cubic zinc-blende AlN with 8.33% of the cations substituted by Li and 16.7% by Ti (fully relaxed Al36Ti8Li4N48 supercell, one special quasi-random structure) was studied in r2SCAN+rVV10 (remark: the same calculation in HSE06 missed its lab check), where its calculated band gap (counting any defect levels) equals 0.45 eV. Within DFT-HSE06, Lu on Hf's site next to Lu on Hf's site in monoclinic HfO2 (space group P21/c) (net spin 1 μB at charge -1 and 0 μB at charge -2, in a metastable form at charge -2) (remark: one charge is never the lowest (negative U); the pair isn't bound at some charges; the host also self-traps holes; from an extrapolated curve; such barriers missed their lab check, and real ones can be far lower) is found to have a classical capture barrier from the configuration-coordinate curves (hole capture at charge -2) of 0.00 eV and a Marcus capture barrier (hole capture at charge -2) of 0.01 eV. Within DFT-HSE06, Pca2_1 HfO2:(Y,Ce) with 6.25% Y and 3.12% Ce on the cation sublattice and 1.56% charge-compensating V_O on the O sublattice (fully relaxed Hf29Y2CeO63 supercell, one special quasi-random structure) is found to have a mean static permittivity (at fixed strain) of 21.6, a static permittivity along the long axis a (at fixed strain) of 19.0, a static permittivity along b (at fixed strain) of 22.7 and a static permittivity along the polar axis c (at fixed strain) of 23.0. Within DFT-r2SCAN, a near-interface arsenic vacancy at the Al2O3/In0.5Ga0.5As(001) interface with cation termination (7.9 Å into the In0.5Ga0.5As from interface 1, the upper cation-terminated (001) face of In0.5Ga0.5As against Al2O3, at a site bonded to 2 Ga + 2 In, Fermi level at the VBM of In0.5Ga0.5As, against grey As) (remark: one site in one model; not converged with the cell's size; not checked against measurements) is found to have a formation energy (charge -1) of 3.34 eV. the reaction N2H4* → NH2NH* + H* on Mo(110) precovered with 2.3 acac per nm² (1.75 nm² cell, acac: acetylacetonate) was studied in harmonic transition-state theory on RPBE//rev-vdW-DF2 (remark: the layer has a lower arrangement that the search missed), where its log10 of the forward rate constant in s⁻¹ (200 °C) equals 4.5, its log10 of the forward rate constant in s⁻¹ (300 °C) equals 6.1, its log10 of the forward rate constant in s⁻¹ (400 °C) equals 7.2 and its log10 of the backward rate constant in s⁻¹ (300 °C, per site at unit coverages) equals -1.2. Within rev-vdW-DF2, the band of the symmetric Hf-O stretch of O bonded to C and Hf (mixed with the O-C stretch of CH3 bonded to O; one mode per cell) at the reacting site after the step O-Hf(OMe)3* + H2S → O-Hf(OMe)2(SH)* + MeOH (earlier: Hf(OMe)4 monomer binds at O-H and loses OMe as MeOH) on α-cristobalite SiO2(101) surface with 4.9 single silanol groups per nm² (cell area 1.6 nm²) (remark: not checked against measurements; the product may have lower forms; less sure, as it couples to atoms that were held) is found to have an infrared intensity (per cell, field normal to the surface) of 12 km/mol. Within HISS, chlorine at the nitrogen position (Cl_N) in wurtzite aluminium nitride (spin state with total moment 0 μB for defect charge +2 and 1 μB for defect charge +1) (remark: from an extrapolated curve; such barriers missed their lab check, and real ones can be far lower) is found to have a classical capture barrier from the configuration-coordinate curves (electron capture at charge +2) of 0.00 eV and a Marcus capture barrier (electron capture at charge +2) of 0.00 eV. Within r2SCAN on HSE06 geometries, a carbon–sulfur defect pair (C_i–S_C) in carbon (space group Fd-3m) (charge +1, spin 1/2, about C1 symmetry, nucleus: C with 4 C at 1.47 to 1.60 Å, 2.16 Å from the atom with the most spin) (remark: in a test radical the isotropic part was over 25% off the all-electron value) is found to have an isotropic ¹³C hyperfine coupling a of 71.3 MHz and an axial ¹³C hyperfine coupling b (A∥ = a + 2b) of 5.75 MHz.